Simulation summary

Q: What does HSE06 give for HfTi2N2 (010) (space group Immm, no. 71) (4.1 Å slab)?
A: The theoretical VBM–CBM gap is 0.00 eV.